DFT results

1. AuBi (Cmcm, #63): vdW-DF calculated bandgap 0.00 eV
2. Zn3S2Se (R3m, #160), +3% biaxial strain in the (0001) plane: DSH calculated bandgap 3.20 eV
3. chalcopyrite CuAlSe2, +2.25% uniaxial strain along [110], other dimensions held: TASK calculated bandgap 2.11 eV; vs lab value: unstrained CuAlSe2 (chalcopyrite, I-42d): band gap 2.7 eV (direct)
4. BaSiO3 (R-3m), -3% uniaxial strain along [1-100]: TASK calculated bandgap 5.78 eV